According to transition-state theory on RPBE//r2SCAN+rVV10, the reaction GeH4(g) + H* → GeH3* + H2(g) (exchange with a surface group; the molecule's Ge atom gives one of its own H atoms to the leaving group, and takes the surface's) at a surface Sn atom next to Ge on hydrogen-covered germanium (001) 2×1 surface (surface cell area 2.56 nm²) (remark: not checked against measurements) has a log10 of the rate in s⁻¹ per unoccupied site for gas-phase reactant at 1 Torr crossing the barrier at 300 °C of -14.3, a log10 of the rate in s⁻¹ per unoccupied site for gas-phase reactant at 1 Torr crossing the barrier at 400 °C of -11.4 and a log10 of the rate in s⁻¹ per unoccupied site for gas-phase reactant at 1 Torr crossing the barrier at 500 °C of -9.3.

According to rev-vdW-DF2, an ordered monolayer of the thiol C8H18S (R-SH → RS* + H*, R = octyl, H* on a surface anion) on uncovered β-Ga2O3 (010) surface (surface density 2.91 molecules per nm², 2 in each cell) (remark: this kind of calculation missed its lab check; such changes were mostly too negative) has a WF shift vs. uncoated substrate (flat-band vacuum-level step) of -1.10 eV.

According to r2SCAN + Landauer transport, W at the Σ7 (321)[-111] symmetric tilt grain boundary in fcc Ir (substituting for Ir, 3.62 solute atoms per nm²) (remark: this method missed its lab check on pure metals' clean boundaries; the solute hardly binds there; the solute's site lies off the boundary plane; may not be converged) has a ΔRA relative to the clean boundary of 0.201 fΩ m², a resistance–area product (RA) of 0.956 fΩ m², a ⟨R⟩, average electron reflection probability of 65.7 % and an area-normalized Landauer conductance of 0.6870 ×10¹⁵ S/m².

According to DFT (r2SCAN), the Σ5 (670)/(9-20)[001] asymmetric tilt grain boundary in fcc Rh (remark: not checked against measurements) has an ideal fracture energy referenced to plain, relaxed crystal surfaces of 3.87 J m-2 and an ideal brittle fracture energy of the perfect lattice on the GB planes of 5.47 J m-2.

At the r2SCAN+rVV10 level, a surface Al atom (bonded to 3 N, and to O of the adsorbate; 1.8 Å below the adsorbate-free surface's top heavy atom) beside reacted acetic acid (split into C2H3O2 (on Al) and H (on O)) on AlN(0001) with three OH and one H2O per four outermost Al atoms, one on each (at a coverage of 1.00/nm²) (remark: the slab has an unscreened polarization field; the surface is metastable, as it has a lower form; other products may be lower) shows a minimum Al–N bond length of 1.88 angstrom, a length of the longest aluminum–nitrogen bond of 1.89 angstrom and a bond length between surface Al and adsorbate O of 1.77 angstrom.

At the PBEsol ΔSCF on r2SCAN+rVV10 geometries level, a C atom (in C6H15O3Ti; bonded to 2 H, O and C; one of 3 alike) of the adsorbed product of the step O-H* + Ti(OEt)4 → O-Ti(OEt)3* + EtOH on hydroxylated anatase TiO2(001) slab with 4.7 terminally bound OH per nm² of surface (at a coverage of 0.78/nm²) (remark: not checked against measurements; the real surface's full reconstruction is left out; the product may have lower forms) shows a core-level C 1s binding-energy shift (relative to C bonded to 2 H, O and C in gaseous Ti(OEt)4) of -0.02 eV.

At the rev-vdW-DF2 level, SiHCl2 adsorbed on Si-terminated C54-TiSi2(111) precovered with 5.9 I per nm² (1.36 nm² cell) (remark: the surface itself rearranges; an adsorbed state may be short-lived; the layer has a lower arrangement that the search missed) shows a Bader charge on the adsorbate (net) of -0.13 e, an adsorption-induced work function shift Δφ of 0.08 eV and a largest harmonic frequency of the adsorbed species of 2151 cm-1.

At the RPBE level, O transport along the coincidence interface of Ir(111) with TaN(0001) of WC type, Ta-terminated (near-coincidence 16:13 cell, rotated through 13.9°, TaN layer under 2.7% and 2.7% in-plane strain) (remark: the same calculation in r2SCAN missed its lab check; an idealized interface) shows an interstitial O migration energy along [-101] of 2.60 eV and an interstitial O migration energy along [1-21] of 2.60 eV.

At the optB88-vdW//rev-vdW-DF2 level, the reaction Ru(C6H6)(chd)* → Ru(chd)* + C6H6* on Al-terminated RuAl(100) precovered with 4.3 C2H5 per nm² (1.61 nm² cell, chd: 1,3-cyclohexadiene) (remark: the same calculation in rev-vdW-DF2 missed its lab check on clean surfaces' barriers; the barrier may be too high, as the path starts above the reactants' lowest state; the saddle has no imaginary mode on a rigid slab; the clean surface's value is doubtful) shows an E_TS(covered) − E_TS(clean), both relative to the gas phase of 0.36 eV.

At the RPBE//r2SCAN+rVV10 level, the reaction F* + BF2* → BF3 (ligand's removal by a reducing agent's fragment; following BF3 → BF2* + F*; the grafted B is bonded to one Pt of the surface) on bare Pt(111) facet (surface cell area 1.07 nm²) (remark: not checked against measurements; its electronic state is in doubt) shows a reaction energy with products at infinite separation of -1.64 eV, a surface reaction energy excluding product desorption of -1.44 eV and a product desorption energy of -0.21 eV.

At the r2SCAN+rVV10 level, the band of the rock of CH3 bonded to N (mixed with the antisymmetric N-C stretch of CH3 bonded to N; torsion of OH bonded to Si; the 2nd highest in wavenumber of 3 such; 9 modes per cell) at the reacting site after the step Hf-O-H* + Hf(NMe2)4 → Hf-O-Hf(NMe2)3* + HNMe2 (earlier: HfCl4 binds at O-H and loses Cl as HCl, then H2O replaces the grafted group's Cl with OH, releasing HCl (three times)) on α-cristobalite SiO2(101) with 4.9 single silanols per nm² (1.6 nm² cell) (remark: not checked against measurements; the product may have lower forms) shows a surface-normal component of the infrared intensity per cell of 15 km/mol.

At the DFT (r2SCAN) level, C on O's site next to Ga on Zr's site in monoclinic ZrO2 [P21/c] (charge +3, at a 3-fold site of O, C1 symmetry, local vibrational mode: the 2nd highest of 3) (remark: its lab check passed, but had no case like this) shows a harmonic vibrational frequency of 1434 cm-1 and a vibrational frequency in the harmonic approximation with the defect's C labelled as ¹³C rather than ¹²C of 1403 cm-1.

According to PBEsol ΔSCF on r2SCAN+rVV10 geometries, an F atom (bonded to 3 La of the surface) of reacted ClF3 (split into ClF (on La) and 2 × F (on La)) on bare hexagonal La2O3(0001) surface (at a coverage of 0.83/nm²) (remark: not checked against measurements; other products may be lower; a little less sure, as it converged slowly) has a ΔBE F 1s vs. gaseous ClF3 reference averaged over 3 F atoms bonded to Cl of -5.01 eV.

At the HSE06-D3(BJ)//r2SCAN+rVV10 level, the reaction O-H* + O-B(OH)2* → (O)2B(OH)* + H2O (condensation; following O-H* + BCl3 → O-BCl2* + HCl and then O-BCl2* + H2O → O-BCl(OH)* + HCl and then O-BCl(OH)* + H2O → O-B(OH)2* + HCl; the grafted B is bonded to one O of the surface) on (0001) surface of α-Al2O3, hydroxylated with 15.3 bridging OH per nm² (1.37 nm² surface cell) shows a lowest unoccupied energy level of the product slab with respect to vacuum, without any gaseous by-product of -0.82 eV.

According to RPBE on r2SCAN geometries, a Hf atom occupying a vanadium lattice site (Hf_V) in V2N [P-31m] (Δμ_i ≤ 0 and vacancy E_f ≥ 0 as the only bounds on the rich limits, no limits from other compounds) (remark: not checked against measurements) has a Hf impurity formation energy in the V-rich limit, referenced to bulk Hf of 0.38 eV and a Hf impurity formation energy in the N-rich limit, referenced to bulk Hf of -0.90 eV.

According to PBEsol at r2SCAN's lattice, O on P's site next to O on P's site in zinc-blende InP [F-43m] (charge 0, C2v symmetry) has a ⟨d(O–In)⟩ (other O of the defect pair, 3 neighbors, 64-site cell, 1 k-point) of 2.239 angstrom and an average O–In bond length over 3 bonds to one of the defect's two O atoms in a 64-site supercell with one k-point of 2.217 angstrom.